Simulation summary

Task: estimate the r2SCAN+rVV10 result for a shorted capacitor of polar (Pca21) HfO2 (001) between Ti-ended TiN(111) electrodes (8 cation planes thick, rock-salt TiN strained to fit the film, abrupt single-domain model, polarization counted from cubic fluorite, with 1/2 O removed for each outermost cation at its top interface, polarized toward the top interface) (remark: not checked against measurements).
Answer: out-of-plane polarization in the film's middle as a share of the bulk's 88 %